Calculated properties

We ran r²SCAN+rVV10 on the reaction GeH3(g) + H* → GeH4(g) (abstraction by a radical) at a surface Ge atom next to Si on Si(001)-2×1 with H termination (simulation cell of area 2.36 nm²) (remark: so low a frequency is only rough) and found that its TS imaginary frequency (lower bound) is 94 cm-1.